Simulation summary

| crystal | system | method | remark | molecular adsorption energy (negative if bound) [eV] |
|---|---|---|---|---|
| amorphous SiO2 with 4.1 OH per nm² | tricarbonyl(2,3-dimethylbutadiene)ruthenium adsorbed on a full inhibitor layer of bis(dimethylamino)dimethylsilane (bound by SiMe2(NMe2)2 + H* → SiC4H12N* + C2H7N; 2.1 per nm²), less one molecule per cell,, 1.45 nm² cell | ωB97M-V//r2SCAN+rVV10 | not checked against measurements; one patch of a glass that a learned potential made; the reference layer relaxed to a lower form; the slab has a lower form | -0.76 |
| amorphous Si3N4 with 4.3 NH2 and 4.3 NH per nm² | bis(ethylbenzene)molybdenum adsorbed on a full inhibitor layer of acetic acid (bound by AcOH + NH2* → C2H3O2* + NH3; 4.3 per nm²), less one molecule per cell,, 1.16 nm² cell | r2SCAN+rVV10 | not checked against measurements; one patch of a glass that a learned potential made; the slab has a lower form | -1.07 |
| bare W(110) | H2O adsorbed on a full inhibitor layer of methanesulfonic acid (bound by MeSO3H → CH3SO3* + ½ H2; 6.1 per nm²), 1.48 nm² cell | optB88-vdW//r2SCAN+rVV10 | r2SCAN+rVV10 missed its lab check on layers' densities and losses; includes a rearrangement of the surface | -1.40 |
| Ru(0001) (clean surface) | tricarbonyl(trimethylenemethane)ruthenium adsorbed on a full inhibitor layer of trimethylamine (bound by NMe3 → C3H8N* + ½ H2; 3.2 per nm²), less one molecule per cell,, slab cell with a surface area of 1.57 nm² | r2SCAN+rVV10 | not checked against measurements; it binds more strongly between the inhibitors | -0.82 |